* HZO (Pc), pair made of an yttrium-on-hafnium substitution and a lanthanum-on-zirconium substitution, polar orthorhombic phase, Hf and Zr in alternate (001) planes, charge -1, spin 1/2, about C1 symmetry, nucleus: O with 1 O at 2.08 Å, 2 Hf at 2.19 to 2.34 Å and 2 Zr at 2.21 to 2.27 Å, 2.08 Å from the atom with the most spin: DD-PBE0 on HSE06 geometries (remark: this charge is never the stable one) isotropic ¹⁷O hyperfine coupling a -66.3 MHz, axial ¹⁷O hyperfine coupling b (A∥ = a + 2b) -64.2 MHz, quadrupole coupling eQVzz/h of ¹⁷O -6.26 MHz, net spin on the atom (in its Voronoi cell) 0.393 electrons
* amorphous In-Ga oxide (In:Ga = 1:1), O atom (bonded to 2 In and 1 Ga; 3.47 Å from the defect) at an O vacancy holding one H (charge -1; as H on metal; the missing O was bonded to 1 In and 2 Ga; nearest metals Ga at 1.7 Å, In at 2.0 Å, Ga at 3.0 Å, Ga at 3.5 Å and Ga at 3.5 Å): DFT-r2SCAN (remark: not checked against measurements; a learned potential made the glass; it may ionize in a larger cell; metals trap two of the electrons, and in HSE06 such forms are almost never as stable as charge +1; includes a lasting rearrangement of the glass; without the cell's charged background, about 0.2 eV higher per unit of positive charge; with the core hole its sign may differ) initial-state O 1s binding-energy shift (relative to its element's mean in the defect-free film) 0.64 eV, initial-state O 1s binding-energy shift (relative to the same atom without the defect) 0.11 eV
* clean Ir(111) surface, surface Ir atom (bonded to 9 Ir, and to N of the adsorbate; 0.1 Å above the adsorbate-free surface's top heavy atom; one of 2 alike) beside intact adsorbed Al(NMe2)3, adsorbed at an areal density of 0.98/nm²: RPBE ΔSCF on r2SCAN+rVV10 geometries (remark: its lab check passed, but had no case like this) core-level Ir 4f7/2 binding energy (from the Fermi level, calibrated to one measured line) 60.67 eV, core-level Ir 4f7/2 binding-energy shift (relative to the substrate's own line) -0.14 eV
* amorphous In-Ga-Zn oxide (In:Ga:Zn = 4:1:1), Zn atom (bonded to 4 O; 3.76 Å from the defect) at an O vacancy holding one H (charge +1; as H on metal; the missing O was bonded to 3 In; nearest metals In at 2.1 Å, In at 2.2 Å, In at 2.2 Å, In at 3.0 Å and In at 3.5 Å): HSE06 on r2SCAN geometries (remark: such values missed their lab check; a learned potential made the glass) quadrupole coupling C_Q of ⁶⁷Zn 22.8 MHz
* hydrogen interstitial (H_i) in amorphous In-Sn oxide with In:Sn = 5:1, charge +1, hydroxyl O bonded to In at 2.16, 2.27 and 2.39 Å, next O at 2.23 Å from H: DFT-r2SCAN (remark: a learned potential made the glass; this method's wavenumbers just missed their lab check) harmonic O-H stretch wavenumber 3639 cm-1, O-H bond length 0.973 Å, Bader charge of H 0.58 e
* polar orthorhombic (Pca21) Hf0.5Zr0.5O2 with Be on 3.12% of the cation sites and compensating vacancies on 1.56% of the O sites, (001) film at -2% biaxial strain, one quasi-random Zr16Hf15BeO63 cell, uniform polarization reversal through the tetragonal structure: DFT-r2SCAN (remark: not checked against measurements) switching barrier 45.1 meV per formula unit, energy of the reversed state relative to the start, with the dopants left in place 18.1 meV per formula unit, spontaneous polarization (half the charge switched along c) 49.5 μC/cm²
* monoclinic ZrO2 (P21/c), Au on Zr's site, net spin 1 μB at charge -2 and 0 μB at charge -3, in a metastable form at charge -2: DFT-r2SCAN (remark: it has rearranged away from the named sites; such values missed their lab check) relaxation energy (charge -2, from the geometry of charge -3) 1.41 eV, relaxation energy (charge -3, from the geometry of charge -2) 1.62 eV
* single-silanol-terminated (101) surface of α-cristobalite SiO2 with a hydroxyl density of 4.9 nm⁻², etch step (*O)2SiCl2 + HCl(g) → (*O)SiCl3 + *OH (HCl breaking the Si-O back bond; once the site has reacted with 1 HCl), simulation box with 1.63 nm² in-plane area: r2SCAN+rVV10 (remark: charges from the smooth valence density) total Bader charge of the atoms that came from the gas (at the transition state) -0.02 e, total Bader charge of the atoms that came from the gas (with the products adsorbed) -0.04 e
* cubic Y2O3 (Ia-3), Be migration by the vacancy mechanism, path: the lowest for long-range travel, on Y's site, paired with a vacancy of Y, charge -4: DFT-PBEsol (remark: the pair may not be bound; not checked against measurements) migration barrier 2.34 eV
* w-aluminum nitride, pair made of a zirconium-on-aluminum substitution and a hafnium-on-aluminum substitution, charge 0, spin 1, about Cs symmetry, nucleus: N with 3 Al at 1.89 to 1.90 Å, 1 Hf at 2.10 Å and 1 Zr at 2.79 Å, 2.79 Å from the atom with the most spin: DFT-HSE06 (remark: the ground state is unsure) principal ¹⁴N hyperfine value (smallest in size) -0.87 MHz, principal ¹⁴N hyperfine value (middle in size) 1.06 MHz, principal ¹⁴N hyperfine value (largest in size) 1.32 MHz, core-polarization part of the isotropic ¹⁴N hyperfine coupling -0.65 MHz
* bare (111) facet of CuO, reaction Cu* + ZrCl4(g) → [1 Zr in Cu's place, with 2 Cl adsorbed]* + CuCl2(g) at a top Cu atom (originally bonded to 3 O), periodic surface cell, 1.39 nm² in area: r2SCAN+rVV10 (remark: not checked against measurements; a lower magnetic state may exist; r2SCAN+rVV10 distorts this crystal's cell) reaction energy of the conversion -1.45 eV
* amorphous In-Ga-Zn oxide (In:Ga:Zn = 5:1:3), Zn atom (bonded to 5 O; 3.49 Å from the defect) at an O vacancy (charge 0; the missing O was bonded to 2 In and 2 Zn; nearest metals Zn at 1.5 Å, In at 1.9 Å, In at 2.0 Å, Zn at 2.9 Å and Zn at 3.5 Å): DFT-r2SCAN (remark: such values missed their lab check; a learned potential made the glass; the structure isn't a minimum in HSE06) quadrupole coupling C_Q of ⁶⁷Zn 18.3 MHz, field-gradient asymmetry η 0.53